Computed values

VSiC2 (space group P-4m2) by DFT-PBE -> magnetic moment 0.17 μB per atom
In3GaAlSb5 (space group Cm) by DFT-PBE -> volume 33.8 Å³ per atom
Ca5ZnO6 (space group P-6m2) by DFT (r2SCAN) -> hole mass (harmonic mean over directions) 3.552 m_e
Ba4PbTi5O15 (space group P4/mmm), -0.5% uniaxial strain along [110] by DFT-PBE -> volume 12.9 Å³ per atom